Computed values

compound; case; theory; remark; shortest bond from adsorbate H to surface Ir [Å]
atomic H adsorbed on Ir(211) precovered with 7.3 CO per nm²; 1.09 nm² cell; rev-vdW-DF2; the layer rearranges into a lower form than its reference; 1.77